- RuCoAl2 in Pmm2, neutral Ru monovacancy (next to 8 Al), 24-site supercell, all Δμ = 0 relative to the elemental phases: LDA (remark: doubtful: it includes the strain energy of another functional's geometry) formation enthalpy 1.5 eV